Relaxed structures from a DFT study of a Ga vacancy near the interface of pseudomorphic Al0.5Ga0.5N on GaN(0001)

They can include metastable forms and reference structures, such as a clean host or a free molecule. Learned potentials proposed many of the starting structures, and made any amorphous part.

A periodic cell (Al40Ga119N160, charge -3), relaxed in HSE06:
319
Lattice="12.7344 0 0 0 11.0283 0 0 0 25.6158" pbc="T T T"
N 0.001 1.841 0.711
N 3.181 1.839 0.667
N 6.37 1.841 0.72
N 9.546 1.839 0.674
N 1.589 4.6 0.667
N 4.779 4.598 0.72
N 7.956 4.593 0.683
N 11.142 4.598 0.72
N 3.185 7.353 0.718
N 6.365 7.351 0.68
N 9.552 7.354 0.726
N 12.732 7.351 0.673
N 1.593 10.112 0.711
N 4.775 10.108 0.667
N 7.96 10.112 0.724
N 11.137 10.108 0.667
Ga 1.597 0.924 1.377
Ga 4.765 0.916 1.351
Ga 7.964 0.925 1.369
Ga 11.141 0.916 1.351
Ga 0.008 3.679 1.365
Ga 3.174 3.673 1.352
Ga 6.368 3.677 1.37
Ga 9.549 3.671 1.357
Ga 1.586 6.432 1.356
Ga 4.776 6.436 1.369
Ga 7.953 6.43 1.354
Ga 11.152 6.436 1.369
Ga 3.187 9.197 1.363
Ga 6.358 9.19 1.352
Ga 9.559 9.197 1.366
Ga 12.73 9.191 1.351
N 1.593 0.922 3.291
N 4.777 0.911 3.279
N 7.96 0.922 3.308
N 11.136 0.911 3.278
N 0.006 3.69 3.287
N 3.175 3.687 3.279
N 6.365 3.674 3.311
N 9.551 3.672 3.303
N 1.589 6.445 3.3
N 4.776 6.434 3.308
N 7.956 6.428 3.303
N 11.143 6.434 3.308
N 3.195 9.194 3.286
N 6.368 9.187 3.299
N 9.548 9.189 3.307
N 12.721 9.191 3.278
Ga 9.553 7.351 3.949
Ga 7.957 10.111 3.949
Ga 0.014 1.833 4.003
Ga 3.168 1.834 4.006
Ga 6.349 1.828 3.963
Ga 9.567 1.829 3.965
Ga 1.592 4.597 3.953
Ga 4.758 4.586 3.963
Ga 7.959 4.586 3.956
Ga 11.156 4.587 3.963
Ga 0.003 7.372 3.965
Ga 3.179 7.371 3.962
Ga 6.363 7.352 3.952
Ga 1.59 10.127 4.003
Ga 4.766 10.116 3.951
Ga 11.152 10.116 3.951
N 3.335 1.933 5.843
N 12.581 1.932 5.841
N 1.59 9.932 5.841
N 6.392 1.824 5.908
N 9.524 1.825 5.909
N 1.591 4.611 5.9
N 4.795 4.624 5.908
N 7.958 4.592 5.907
N 11.12 4.623 5.908
N 3.209 7.332 5.908
N 12.707 7.332 5.91
N 6.378 7.36 5.905
N 9.538 7.36 5.903
N 4.784 10.105 5.899
N 7.957 10.104 5.903
N 11.133 10.105 5.899
Ga 4.725 0.935 6.518
Ga 7.958 0.916 6.536
Ga 11.191 0.935 6.518
Ga 0.009 3.638 6.516
Ga 3.172 3.638 6.516
Ga 6.353 3.66 6.521
Ga 9.563 3.66 6.521
Ga 1.591 6.444 6.52
Ga 4.781 6.434 6.535
Ga 7.958 6.43 6.53
Ga 11.134 6.434 6.535
Ga 0.034 9.22 6.518
Ga 3.147 9.22 6.517
Ga 6.358 9.2 6.531
Ga 9.557 9.199 6.531
N 4.784 0.917 8.498
N 7.957 0.916 8.507
N 11.131 0.917 8.498
N 3.187 3.689 8.497
N 6.367 3.674 8.498
N 9.547 3.674 8.495
N 12.727 3.689 8.499
N 1.59 6.436 8.496
N 4.782 6.435 8.506
N 7.958 6.433 8.498
N 11.132 6.435 8.506
N 3.19 9.182 8.5
N 6.368 9.191 8.5
N 9.547 9.191 8.502
N 12.725 9.182 8.498
N 1.59 0.92 8.791
Ga 0.02 1.828 9.082
Ga 3.161 1.829 9.079
Ga 6.357 1.831 9.113
Ga 9.558 1.833 9.111
Ga 1.591 4.589 9.104
Ga 4.767 4.591 9.112
Ga 7.959 4.59 9.11
Ga 11.145 4.591 9.112
Ga 0 7.359 9.108
Ga 3.18 7.358 9.11
Ga 6.366 7.356 9.116
Ga 9.549 7.355 9.119
Ga 1.589 10.133 9.083
Ga 4.762 10.117 9.108
Ga 7.956 10.11 9.119
Ga 11.155 10.117 9.109
N 6.37 1.837 11.093
N 9.544 1.84 11.088
N 3.221 1.861 11.112
N 12.693 1.859 11.117
N 1.592 4.598 11.087
N 4.779 4.6 11.092
N 7.96 4.598 11.084
N 11.131 4.599 11.092
N 3.185 7.344 11.092
N 12.73 7.346 11.087
N 6.372 7.356 11.088
N 9.543 7.354 11.094
N 1.587 10.066 11.118
N 4.778 10.11 11.089
N 7.955 10.107 11.095
N 11.141 10.11 11.09
Ga 1.591 0.92 11.585
Ga 4.772 0.922 11.712
Ga 7.959 0.922 11.7
Ga 11.138 0.922 11.713
Ga 3.183 3.676 11.71
Ga 6.366 3.676 11.698
Ga 9.548 3.673 11.708
Ga 12.731 3.678 11.7
Ga 1.588 6.431 11.706
Ga 4.777 6.434 11.699
Ga 7.955 6.431 11.711
Ga 11.141 6.434 11.699
Ga 3.181 9.187 11.701
Ga 6.36 9.193 11.712
Ga 9.554 9.195 11.701
Ga 12.733 9.185 11.712
N 1.622 0.938 13.633
N 4.752 0.898 13.7
N 7.989 0.937 13.671
N 11.104 0.899 13.701
N 0.028 3.703 13.675
N 3.153 3.669 13.699
N 6.398 3.694 13.669
N 9.518 3.659 13.693
N 1.56 6.42 13.693
N 7.927 6.415 13.693
N 4.807 6.452 13.67
N 11.169 6.452 13.67
N 3.22 9.205 13.676
N 6.338 9.172 13.695
N 9.578 9.207 13.671
N 12.696 9.17 13.7
Ga 0.011 1.835 14.244
Al 3.174 1.834 14.233
Ga 1.593 10.123 14.244
Ga 6.367 1.839 14.271
Al 9.55 1.837 14.26
Al 1.59 4.598 14.258
Ga 4.776 4.597 14.27
Al 7.957 4.594 14.259
Ga 11.144 4.597 14.271
Ga 3.185 7.355 14.27
Al 6.365 7.352 14.26
Ga 9.552 7.354 14.271
Al 12.732 7.354 14.259
Al 4.775 10.109 14.26
Ga 7.96 10.112 14.271
Al 11.14 10.109 14.26
N 3.15 1.82 16.151
N 9.516 1.821 16.165
N 0.028 1.855 16.228
N 6.396 1.857 16.241
N 1.559 4.579 16.164
N 4.805 4.613 16.24
N 7.926 4.578 16.163
N 11.168 4.613 16.24
N 6.335 7.334 16.164
N 12.7 7.332 16.164
N 3.212 7.368 16.24
N 9.578 7.37 16.24
N 1.62 10.127 16.227
N 4.745 10.09 16.165
N 7.987 10.127 16.24
N 11.107 10.09 16.165
Al 1.595 0.923 16.78
Ga 4.763 0.917 16.79
Al 7.963 0.923 16.794
Ga 11.136 0.917 16.79
Al 0.004 3.677 16.786
Ga 3.174 3.669 16.789
Al 6.371 3.68 16.794
Ga 9.541 3.672 16.797
Ga 1.582 6.428 16.796
Al 4.779 6.437 16.793
Ga 7.949 6.429 16.798
Al 11.146 6.437 16.794
Al 3.185 9.195 16.786
Ga 6.357 9.186 16.798
Al 9.555 9.194 16.794
Ga 12.728 9.188 16.789
N 1.625 0.94 18.683
N 7.992 0.939 18.692
N 0.033 3.697 18.686
N 6.401 3.697 18.692
N 4.809 6.454 18.691
N 11.175 6.454 18.691
N 3.217 9.211 18.686
N 9.583 9.21 18.692
N 4.743 0.902 18.756
N 11.11 0.902 18.756
N 3.151 3.658 18.756
N 9.518 3.659 18.761
N 1.559 6.416 18.76
N 7.926 6.415 18.761
N 6.335 9.172 18.761
N 12.702 9.173 18.756
Ga 0.008 1.843 19.323
Al 3.177 1.836 19.322
Ga 6.374 1.843 19.327
Al 9.545 1.836 19.326
Al 1.585 4.592 19.323
Ga 4.782 4.6 19.327
Al 7.953 4.593 19.329
Ga 11.151 4.6 19.327
Al 6.361 7.35 19.329
Ga 3.191 7.359 19.326
Ga 9.558 7.358 19.33
Al 12.728 7.351 19.325
Ga 1.599 10.116 19.322
Al 4.768 10.107 19.324
Ga 7.966 10.115 19.329
Al 11.137 10.107 19.324
N 3.148 1.819 21.213
N 9.514 1.819 21.217
N 1.556 4.575 21.214
N 7.923 4.576 21.219
N 6.332 7.332 21.219
N 12.698 7.333 21.215
N 4.74 10.09 21.215
N 11.106 10.09 21.215
N 0.03 1.857 21.282
N 6.397 1.857 21.286
N 4.806 4.614 21.286
N 11.172 4.614 21.286
N 3.214 7.371 21.285
N 9.58 7.37 21.288
N 1.622 10.128 21.282
N 7.989 10.128 21.288
Al 1.597 0.923 21.86
Ga 4.764 0.914 21.862
Al 7.964 0.923 21.864
Ga 11.132 0.914 21.862
Al 0.005 3.68 21.862
Ga 3.172 3.671 21.861
Al 6.372 3.68 21.865
Ga 9.54 3.671 21.865
Ga 1.581 6.428 21.861
Al 4.78 6.437 21.864
Ga 7.948 6.428 21.868
Al 11.148 6.437 21.864
Al 3.188 9.195 21.861
Ga 6.356 9.185 21.864
Al 9.556 9.194 21.864
Ga 12.724 9.185 21.861
N 1.627 0.941 23.744
N 0.034 3.699 23.748
N 3.219 9.211 23.747
N 4.741 0.901 23.81
N 7.994 0.94 23.752
N 11.107 0.901 23.81
N 3.149 3.659 23.81
N 6.403 3.698 23.753
N 9.515 3.658 23.814
N 1.557 6.416 23.809
N 7.924 6.413 23.819
N 4.811 6.455 23.752
N 11.177 6.455 23.752
N 6.334 9.17 23.814
N 9.584 9.21 23.752
N 12.699 9.171 23.809
Ga 0.007 1.843 24.397
Al 3.178 1.837 24.403
Ga 6.372 1.842 24.399
Al 9.546 1.836 24.405
Al 1.587 4.596 24.402
Ga 4.78 4.599 24.4
Al 7.954 4.592 24.41
Ga 11.149 4.599 24.4
Ga 3.188 7.357 24.398
Al 6.362 7.351 24.408
Ga 9.557 7.356 24.402
Al 12.73 7.351 24.404
Ga 1.597 10.116 24.396
Al 4.77 10.108 24.401
Ga 7.964 10.114 24.401
Al 11.138 10.108 24.401

A periodic cell (Al80Ga239N320, charge +4, net moment 1 μB), relaxed in HSE06:
639
Lattice="12.7344 11.0283 0 -12.7344 11.0283 0 0 0 25.6158" pbc="T T T"
N -4.792 4.602 0.675
N -1.616 4.617 0.714
N 1.603 4.605 0.684
N 4.767 4.591 0.741
N 6.358 7.348 0.683
N -6.378 7.357 0.68
N -3.194 7.365 0.72
N -0.006 7.356 0.679
N 3.186 7.358 0.727
N -11.142 10.1 0.726
N -7.971 10.114 0.7
N -4.78 10.119 0.725
N -1.598 10.114 0.677
N 1.59 10.115 0.721
N 4.769 10.111 0.678
N 7.953 10.11 0.725
N 11.136 10.09 0.685
N -9.544 12.871 0.681
N -6.374 12.868 0.739
N -3.191 12.871 0.682
N -0.004 12.874 0.723
N 3.172 12.871 0.677
N 6.353 12.874 0.72
N 9.516 12.875 0.67
N -4.785 15.621 0.684
N -1.594 15.632 0.728
N 1.583 15.63 0.682
N 4.766 15.632 0.724
N -3.187 18.377 0.729
N -0.005 18.391 0.696
N 3.179 18.391 0.738
N -0.015 1.848 0.797
Ga 11.067 11.918 1.246
Ga -3.214 3.687 1.306
Ga 3.181 3.67 1.333
Ga -0.009 3.752 1.262
Ga -4.79 6.44 1.317
Ga 4.776 6.436 1.342
Ga -1.601 6.464 1.327
Ga 1.587 6.454 1.318
Ga -6.369 9.19 1.323
Ga -3.183 9.206 1.333
Ga -0.009 9.2 1.32
Ga 3.183 9.202 1.334
Ga 6.349 9.184 1.321
Ga 9.534 9.179 1.333
Ga -11.104 11.93 1.251
Ga -7.959 11.946 1.337
Ga 4.754 11.948 1.319
Ga 7.929 11.948 1.328
Ga -4.77 11.955 1.341
Ga -1.6 11.951 1.323
Ga 1.588 11.956 1.336
Ga -6.363 14.709 1.344
Ga -3.19 14.705 1.327
Ga 0 14.71 1.339
Ga 3.169 14.705 1.323
Ga 6.356 14.713 1.331
Ga -4.788 17.454 1.324
Ga -1.59 17.465 1.343
Ga 1.583 17.458 1.33
Ga 4.776 17.467 1.339
Ga -0.001 20.215 1.333
Ga -9.545 9.19 1.351
N 3.159 3.631 3.345
N -3.201 3.681 3.284
N -0.018 3.718 3.288
N -4.784 6.438 3.287
N -1.599 6.446 3.295
N 1.585 6.43 3.293
N 4.766 6.413 3.31
N -9.57 9.223 3.346
N -6.369 9.194 3.292
N -3.185 9.201 3.295
N -0.005 9.192 3.289
N 3.18 9.19 3.297
N 6.356 9.181 3.292
N 9.548 9.193 3.303
N 4.759 11.947 3.286
N 7.939 11.947 3.296
N 11.091 11.939 3.278
N -11.162 11.96 3.274
N -7.996 11.951 3.339
N -4.786 11.956 3.306
N -1.6 11.953 3.291
N 1.585 11.952 3.297
N -6.377 14.703 3.309
N -3.187 14.714 3.295
N -0.002 14.714 3.301
N 3.172 14.711 3.291
N 6.356 14.713 3.296
N -4.783 17.458 3.293
N -1.58 17.483 3.311
N 1.585 17.475 3.301
N 4.766 17.478 3.304
N 0.023 20.259 3.345
Ga -0.044 1.859 3.373
Ga -4.8 4.608 3.918
Ga -1.633 4.621 3.89
Ga 1.593 4.609 3.903
Ga 4.768 4.578 3.933
Ga 6.36 7.343 3.925
Ga -6.371 7.356 3.924
Ga -3.2 7.369 3.91
Ga -0.005 7.366 3.916
Ga 3.185 7.359 3.913
Ga -7.941 10.102 3.933
Ga -4.773 10.117 3.921
Ga -1.592 10.12 3.922
Ga 1.587 10.116 3.919
Ga 4.768 10.113 3.921
Ga 7.94 10.104 3.913
Ga 11.129 10.1 3.903
Ga -11.132 10.171 3.927
Ga -9.598 12.824 3.933
Ga -6.372 12.87 3.926
Ga -3.184 12.875 3.925
Ga -0.007 12.872 3.921
Ga 3.171 12.872 3.923
Ga 6.337 12.874 3.909
Ga 9.504 12.884 3.893
Ga -4.777 15.622 3.928
Ga -1.591 15.631 3.924
Ga 1.586 15.629 3.928
Ga 4.759 15.631 3.919
Ga -3.191 18.371 3.915
Ga 0.009 18.394 3.937
Ga 3.175 18.385 3.926
N 4.713 4.512 5.902
N -4.785 4.596 5.882
N -1.629 4.601 5.865
N 1.59 4.574 5.874
N -6.368 7.349 5.885
N -0.001 7.344 5.885
N 3.194 7.348 5.878
N 6.354 7.325 5.888
N -3.203 7.366 5.876
N -7.919 10.088 5.893
N -4.768 10.118 5.884
N -1.588 10.114 5.884
N 1.594 10.108 5.882
N 4.776 10.11 5.883
N 7.956 10.106 5.883
N 11.156 10.118 5.874
N -6.403 12.858 5.891
N -3.188 12.878 5.887
N -0.004 12.876 5.883
N 3.172 12.875 5.884
N 6.34 12.879 5.874
N 9.52 12.887 5.866
N -4.792 15.613 5.889
N 1.586 15.649 5.889
N 4.762 15.637 5.882
N -1.585 15.652 5.887
N -3.183 18.368 5.88
N 3.17 18.419 5.891
N 0.037 18.477 5.903
N -11.02 10.46 6.077
N -9.791 12.585 6.078
Ga -3.223 3.693 6.538
Ga -4.783 6.434 6.523
Ga 4.764 6.402 6.524
Ga -1.627 6.503 6.522
Ga 1.615 6.495 6.525
Ga 9.504 9.135 6.526
Ga -6.319 9.169 6.533
Ga -3.177 9.209 6.523
Ga 0.003 9.207 6.521
Ga 3.186 9.2 6.52
Ga 6.347 9.171 6.52
Ga 4.75 11.949 6.52
Ga 7.87 11.938 6.521
Ga -4.765 11.951 6.525
Ga -1.591 11.956 6.521
Ga 1.584 11.952 6.52
Ga -6.373 14.692 6.535
Ga -3.178 14.716 6.523
Ga 0 14.711 6.523
Ga 3.173 14.711 6.522
Ga 6.345 14.715 6.521
Ga -4.783 17.444 6.524
Ga -1.574 17.483 6.525
Ga 1.595 17.474 6.535
Ga 4.776 17.463 6.525
Ga 3.126 3.637 6.582
Ga -0.027 4.074 6.631
Ga -9.452 9.178 6.57
Ga 10.78 11.767 6.631
Ga -7.894 11.869 6.57
Ga 0.003 20.288 6.582
N -10.768 11.731 6.679
N -11.005 11.868 8.092
N -3.182 3.672 8.477
N 0.009 3.675 8.459
N 3.182 3.66 8.493
N -4.766 6.427 8.476
N -1.585 6.421 8.471
N 1.595 6.419 8.47
N 4.774 6.419 8.476
N -9.507 9.17 8.492
N -6.343 9.18 8.482
N -3.172 9.185 8.478
N 0.006 9.183 8.473
N 3.186 9.183 8.475
N 6.37 9.184 8.472
N 9.56 9.194 8.472
N -7.916 11.922 8.49
N -4.761 11.944 8.479
N -1.585 11.946 8.475
N 1.594 11.944 8.477
N 4.777 11.943 8.473
N 7.966 11.944 8.47
N 11.145 11.938 8.456
N -6.363 14.697 8.485
N -3.177 14.708 8.476
N 0.003 14.707 8.479
N 3.185 14.704 8.476
N 6.369 14.699 8.476
N -4.771 17.461 8.476
N -1.582 17.472 8.477
N 1.6 17.465 8.483
N 4.786 17.455 8.479
N 0.012 20.23 8.493
Ga -0.001 1.836 9.015
Ga -4.79 4.6 9.126
Ga 4.798 4.597 9.133
Ga -6.355 7.342 9.127
Ga 6.371 7.348 9.118
Ga -3.186 7.356 9.127
Ga 0.005 7.359 9.123
Ga 3.193 7.356 9.125
Ga -11.101 10.045 9.086
Ga -4.755 10.107 9.129
Ga -1.581 10.112 9.119
Ga 1.595 10.11 9.12
Ga 4.776 10.108 9.117
Ga 7.95 10.101 9.124
Ga -9.472 12.862 9.084
Ga -6.327 12.868 9.138
Ga -3.166 12.869 9.118
Ga 0.004 12.865 9.119
Ga 3.183 12.865 9.117
Ga 6.354 12.865 9.124
Ga 9.516 12.887 9.149
Ga -4.763 15.623 9.122
Ga -1.586 15.621 9.12
Ga 1.595 15.616 9.121
Ga 4.773 15.614 9.123
Ga 3.199 18.346 9.138
Ga -3.183 18.368 9.126
Ga 0.01 18.36 9.13
Ga -1.631 4.609 9.152
Ga 1.625 4.612 9.155
Ga -7.913 10.086 9.151
Ga 11.143 10.072 9.155
N 0.034 1.815 10.959
N -11.131 10.121 11.02
N -9.553 12.848 11.014
N -4.767 4.59 11.07
N -1.586 4.581 11.076
N 1.6 4.59 11.072
N 4.775 4.584 11.075
N -6.357 7.347 11.073
N -3.178 7.342 11.075
N 0.007 7.346 11.066
N 3.184 7.344 11.072
N 6.371 7.348 11.066
N -7.942 10.103 11.081
N -4.768 10.104 11.078
N -1.583 10.107 11.068
N 1.594 10.104 11.072
N 4.782 10.106 11.066
N 7.962 10.105 11.071
N 11.151 10.108 11.072
N -6.363 12.862 11.08
N -3.176 12.867 11.069
N 0.002 12.864 11.073
N 3.191 12.865 11.067
N 6.373 12.861 11.073
N 9.565 12.863 11.07
N -4.769 15.623 11.069
N -1.589 15.626 11.073
N 1.598 15.624 11.069
N 4.778 15.619 11.075
N -3.181 18.38 11.073
N 0.01 18.385 11.07
N 3.187 18.376 11.08
Ga -3.189 3.674 11.735
Ga 0.012 3.662 11.691
Ga 3.192 3.663 11.716
Ga -4.771 6.427 11.728
Ga -1.583 6.436 11.718
Ga 1.594 6.437 11.73
Ga 4.781 6.431 11.714
Ga -9.535 9.185 11.708
Ga -6.35 9.179 11.733
Ga -3.171 9.189 11.714
Ga 0.004 9.19 11.722
Ga 3.189 9.191 11.71
Ga 6.364 9.184 11.721
Ga 9.548 9.184 11.72
Ga -11.127 11.94 11.697
Ga -7.948 11.938 11.719
Ga -4.76 11.944 11.717
Ga -1.587 11.945 11.721
Ga 1.597 11.947 11.709
Ga 4.774 11.942 11.721
Ga 7.959 11.94 11.717
Ga 11.157 11.943 11.703
Ga -6.355 14.704 11.717
Ga -3.179 14.702 11.722
Ga 0.005 14.703 11.71
Ga 3.184 14.699 11.722
Ga 6.369 14.701 11.714
Ga -4.775 17.457 11.723
Ga -1.586 17.46 11.714
Ga 1.595 17.452 11.728
Ga 4.786 17.455 11.718
Ga 0.012 20.214 11.716
N 0.036 3.678 13.632
N -9.52 9.21 13.649
N -11.109 11.964 13.633
N 3.156 3.647 13.668
N -3.209 3.655 13.683
N -4.8 6.412 13.684
N -1.555 6.443 13.659
N 1.565 6.408 13.681
N 4.808 6.446 13.658
N -6.392 9.17 13.687
N -3.148 9.203 13.659
N -0.026 9.167 13.681
N 3.218 9.203 13.657
N 6.342 9.17 13.68
N 9.588 9.209 13.659
N -7.99 11.93 13.672
N -1.619 11.927 13.681
N 4.75 11.927 13.68
N 11.128 11.933 13.657
N -4.741 11.962 13.661
N 1.626 11.962 13.657
N 7.997 11.962 13.658
N -6.333 14.72 13.66
N -3.21 14.687 13.682
N 0.034 14.722 13.658
N 3.157 14.686 13.682
N 6.402 14.719 13.659
N -4.801 17.444 13.681
N 1.565 17.444 13.683
N -1.557 17.481 13.658
N 4.81 17.478 13.662
N -0.019 20.205 13.668
Ga 0.01 1.835 14.287
Al -4.775 4.592 14.275
Ga -1.582 4.591 14.283
Al 1.594 4.587 14.263
Ga 4.782 4.593 14.284
Al -6.364 7.348 14.275
Al 0.003 7.349 14.273
Al 6.369 7.349 14.271
Ga -3.177 7.351 14.288
Ga 3.19 7.352 14.286
Ga -11.134 10.11 14.286
Al -7.956 10.107 14.269
Ga -4.766 10.109 14.288
Al -1.588 10.107 14.27
Ga 1.598 10.109 14.283
Al 4.777 10.106 14.269
Ga 7.963 10.108 14.288
Al 11.149 10.108 14.264
Al -9.548 12.861 14.27
Ga -6.36 12.866 14.285
Al -3.179 12.865 14.271
Ga 0.006 12.866 14.283
Al 3.185 12.863 14.269
Ga 6.372 12.865 14.286
Al 9.556 12.862 14.268
Al -4.771 15.622 14.272
Ga -1.585 15.623 14.285
Al 1.593 15.62 14.271
Ga 4.78 15.622 14.287
Ga -3.177 18.379 14.287
Al 0.003 18.379 14.27
Ga 3.19 18.38 14.285
N 0.033 1.852 16.234
N -4.804 4.574 16.165
N -1.557 4.607 16.234
N 1.56 4.57 16.155
N 4.802 4.608 16.236
N -6.397 7.332 16.165
N -0.03 7.33 16.163
N 6.336 7.331 16.162
N -3.151 7.366 16.239
N 3.213 7.365 16.237
N -11.112 10.129 16.235
N -7.991 10.091 16.16
N -4.744 10.125 16.239
N -1.622 10.089 16.162
N 1.623 10.124 16.236
N 4.745 10.088 16.161
N 7.99 10.125 16.238
N 11.115 10.093 16.156
N -9.585 12.844 16.159
N -3.215 12.848 16.163
N 3.154 12.847 16.161
N 9.525 12.844 16.159
N -6.339 12.881 16.237
N 0.03 12.883 16.236
N 6.4 12.881 16.237
N -4.807 15.604 16.163
N -1.561 15.641 16.237
N 1.561 15.606 16.162
N 4.806 15.64 16.238
N -3.153 18.398 16.238
N -0.03 18.366 16.161
N 3.214 18.399 16.237
Ga -3.19 3.668 16.81
Al 0.009 3.677 16.808
Ga 3.175 3.668 16.812
Ga -4.783 6.427 16.812
Al -1.583 6.434 16.806
Ga 1.584 6.424 16.809
Al 4.782 6.434 16.805
Al -9.543 9.194 16.807
Ga -6.374 9.184 16.81
Al -3.175 9.193 16.806
Ga -0.007 9.185 16.809
Al 3.19 9.192 16.804
Ga 6.358 9.183 16.81
Al 9.559 9.193 16.805
Al -11.135 11.949 16.812
Ga -7.967 11.941 16.812
Ga -1.599 11.942 16.809
Al 1.598 11.95 16.803
Ga 4.767 11.94 16.808
Al 7.967 11.949 16.805
Ga 11.136 11.94 16.814
Al -4.768 11.95 16.806
Al -6.36 14.706 16.805
Ga -3.191 14.699 16.81
Al 0.007 14.707 16.805
Ga 3.175 14.698 16.809
Al 6.374 14.706 16.806
Ga -4.783 17.455 16.811
Al -1.584 17.465 16.805
Ga 1.584 17.456 16.809
Al 4.782 17.464 16.806
Ga -0.007 20.214 16.812
N 0.035 3.693 18.702
N -1.558 6.45 18.699
N 4.809 6.451 18.698
N -9.519 9.212 18.701
N -3.15 9.21 18.699
N 3.217 9.209 18.697
N 9.587 9.211 18.699
N -11.11 11.968 18.705
N -4.743 11.968 18.699
N 1.625 11.967 18.696
N 7.995 11.967 18.699
N -6.334 14.724 18.698
N 0.034 14.725 18.698
N 6.401 14.724 18.698
N -1.557 17.483 18.698
N 4.808 17.483 18.699
N -3.214 3.657 18.769
N 3.151 3.656 18.77
N -4.808 6.416 18.768
N 1.56 6.412 18.767
N -6.4 9.174 18.767
N -0.032 9.172 18.766
N 6.336 9.171 18.767
N -7.993 11.93 18.77
N -1.624 11.93 18.766
N 4.744 11.929 18.765
N 11.113 11.93 18.771
N -3.215 14.687 18.767
N 3.151 14.687 18.766
N -4.807 17.444 18.768
N 1.56 17.445 18.767
N -0.031 20.203 18.771
Ga 0.008 1.843 19.343
Al -4.783 4.593 19.333
Ga -1.583 4.6 19.338
Al 1.586 4.592 19.339
Ga 4.785 4.6 19.336
Al -0.005 7.35 19.333
Al 6.361 7.349 19.335
Al -6.375 7.351 19.335
Ga -3.176 7.359 19.334
Ga 3.192 7.357 19.334
Ga -11.134 10.114 19.341
Al -7.965 10.107 19.336
Ga -4.768 10.116 19.335
Al -1.597 10.107 19.333
Ga 1.6 10.115 19.333
Al 4.769 10.106 19.333
Ga 7.966 10.113 19.334
Al 11.136 10.106 19.339
Al -9.557 12.863 19.341
Ga -6.358 12.872 19.336
Al -3.189 12.864 19.335
Ga 0.008 12.872 19.334
Al 3.177 12.864 19.333
Ga 6.373 12.871 19.333
Al 9.544 12.863 19.337
Al -4.781 15.62 19.336
Ga -1.584 15.629 19.335
Al 1.585 15.621 19.334
Ga 4.782 15.629 19.334
Ga -3.175 18.385 19.335
Al -0.006 18.377 19.335
Ga 3.191 18.385 19.336
N -4.814 4.577 21.227
N 1.554 4.575 21.237
N -6.406 7.336 21.23
N -0.036 7.334 21.228
N 6.33 7.332 21.23
N -7.996 10.091 21.232
N -1.629 10.092 21.227
N 4.738 10.09 21.227
N 11.105 10.092 21.237
N -9.589 12.846 21.24
N -3.221 12.849 21.229
N 3.146 12.849 21.227
N 9.515 12.846 21.235
N -4.813 15.604 21.231
N 1.554 15.607 21.229
N -0.037 18.362 21.231
N 0.027 1.857 21.314
N -1.562 4.614 21.305
N 4.804 4.613 21.3
N -3.156 7.373 21.297
N 3.212 7.37 21.298
N -11.114 10.13 21.309
N -4.749 10.13 21.299
N 1.62 10.129 21.296
N 7.986 10.126 21.298
N -6.34 12.886 21.301
N 0.028 12.887 21.296
N 6.394 12.886 21.296
N -1.564 15.644 21.299
N 4.802 15.644 21.297
N -3.155 18.399 21.3
N 3.211 18.401 21.3
Ga -3.201 3.675 21.854
Al 0.003 3.683 21.869
Ga 3.175 3.674 21.859
Ga -4.789 6.432 21.857
Al -1.59 6.444 21.858
Ga 1.58 6.434 21.858
Al 4.779 6.437 21.863
Al -9.544 9.193 21.864
Ga -6.378 9.187 21.862
Al -3.181 9.198 21.86
Ga -0.012 9.19 21.857
Al 3.186 9.196 21.86
Ga 6.353 9.184 21.859
Al 9.55 9.191 21.862
Ga -7.966 11.941 21.862
Ga -1.603 11.945 21.859
Ga 4.76 11.943 21.857
Al 7.956 11.949 21.858
Ga 11.128 11.942 21.865
Al -11.14 11.952 21.872
Al -4.771 11.953 21.864
Al 1.594 11.953 21.86
Al -6.364 14.708 21.866
Ga -3.195 14.7 21.861
Al 0.003 14.709 21.863
Ga 3.17 14.7 21.859
Al 6.366 14.709 21.859
Ga -4.788 17.456 21.861
Al -1.589 17.465 21.865
Ga 1.58 17.457 21.863
Al 4.777 17.466 21.863
Ga -0.012 20.21 21.859
N -3.228 3.662 23.821
N 0.03 3.699 23.784
N 3.149 3.66 23.828
N -4.815 6.42 23.822
N 1.555 6.418 23.826
N -1.562 6.463 23.758
N 4.806 6.452 23.766
N -9.516 9.213 23.768
N -6.406 9.177 23.829
N -3.153 9.217 23.76
N -0.038 9.175 23.822
N 3.214 9.213 23.76
N 6.328 9.17 23.824
N 9.579 9.21 23.765
N -7.994 11.928 23.83
N -1.63 11.933 23.823
N 4.734 11.93 23.821
N 11.103 11.93 23.848
N -11.115 11.971 23.788
N -4.745 11.973 23.765
N 1.621 11.971 23.759
N 7.983 11.967 23.759
N -6.338 14.725 23.769
N -3.221 14.689 23.826
N 0.031 14.729 23.762
N 3.144 14.689 23.823
N 6.394 14.728 23.759
N -4.814 17.442 23.826
N 1.555 17.448 23.831
N -1.559 17.485 23.767
N 4.804 17.486 23.764
N -0.037 20.198 23.828
Ga -0.005 1.846 24.379
Al -4.793 4.601 24.383
Ga -1.607 4.614 24.361
Al 1.597 4.605 24.382
Ga 4.78 4.601 24.387
Al -6.377 7.355 24.389
Ga -3.188 7.366 24.375
Al -0.007 7.359 24.386
Ga 3.188 7.362 24.38
Al 6.36 7.351 24.392
Ga -11.139 10.098 24.368
Al -7.964 10.11 24.398
Ga -4.773 10.118 24.38
Al -1.598 10.114 24.388
Ga 1.593 10.118 24.378
Al 4.766 10.111 24.388
Ga 7.954 10.111 24.376
Al 11.133 10.094 24.383
Al -9.544 12.872 24.38
Ga -6.363 12.871 24.387
Al -3.189 12.869 24.392
Ga 0.001 12.873 24.38
Al 3.172 12.868 24.388
Ga 6.358 12.873 24.375
Al 9.524 12.872 24.374
Al -4.781 15.622 24.393
Ga -1.59 15.627 24.383
Al 1.583 15.623 24.392
Ga 4.771 15.63 24.379
Ga -3.184 18.379 24.381
Al -0.007 18.377 24.397
Ga 3.186 18.384 24.386
